DFT results

CaYAuGe in F-43m, (110) surface, 10.1 Å film | r²SCAN | WF 3.28 eV
SnGe₃Si₁₀ in R3m, In-on-Si substitution (site 7 of 10), 1 in every 30 substituted | r²SCAN | length of lattice vector a 3.941 Å | unit-cell edge length c 68.24 Å | average nearest-neighbor distance at the 4-coordinate dopant site 2.555 Å | lattice volume change on a per-atom basis 1.364 %
AgHg₂TlS₄ in I4̄2m, Bi-on-Hg substitution, with 25% bismuth | DFT-LDA | calculated occupied-unoccupied gap 0.000 eV
Mg3Ag2Ga9 in C2/m, Cu substituting for Ag, 1 in 4 | r²SCAN | length of lattice vector a 12.78 Å | b 9.673 Å | unit-cell edge length c 4.241 Å | average nearest-neighbor distance at the 11-coordinate dopant site 2.780 Å | lattice volume change on a per-atom basis -1.740 %
Mg₄AgIn₅, (110)-oriented slab, thickness ≈ 9 Å, Sn substituted for the outermost In | HSE | WF 3.97 eV
Hg₂Zn₅Te₇ in I4̄m2, Cd-on-Zn substitution (site 1 of 3), 1 in every 10 substituted | r²SCAN | length of lattice vector a 4.425 Å | unit-cell edge length c 44.17 Å | average nearest-neighbor distance at the 4-coordinate dopant site 2.814 Å | lattice volume change on a per-atom basis 1.522 %
(1 0 0) La₃Al₂Sn₂ surface in Immm, slab thickness = 6.6 Å | HSE (remark: doubtful: it includes the strain energy of another functional's geometry) | γ_surf 1.06 J/m²
ScMn₆Ge₆ in P6/mmm, As-on-Ge substitution (site 3 of 3), 1 in every 18 substituted | GGA-PBEsol | substitution energy -0.21 eV
titanite-type CaGe₂O₅ in C2/c, Ta-on-Ge substitution (6-fold site), 1 in every 8 substituted | r²SCAN | calculated largest Eg near the Fermi energy 3.385 eV | calculated occupied-unoccupied gap 0.000 eV
(0 1 0) Ba₄TeI₄ surface in C2/m, slab thickness = 9.7 Å | WC | D(E) averaged from about 0.2 eV below to about 0.2 eV above EF 0.545 states/eV per atom
cerium monoxide (CeO) in Fm3̄m | DFT-LDA (remark: doubtful: it includes the strain energy of another functional's geometry) | ΔEf -3.16 eV/atom
Sn₂PtS₂Se₄ in Cm | r²SCAN+D3(BJ) | average distance from Sn to its 6 nearest neighbors 2.653 Å